Calculated properties

crystal	space group	case	method	result
Ca2NCl	R-3m	-	DFT (PBEsol)	static dielectric constant 13.5
TiW2MoS8	P3m1	uniaxial strain ∥ [11-20]: +3%	revTPSS	density of states within about 0.4 eV of the Fermi level 0.133 states/eV per atom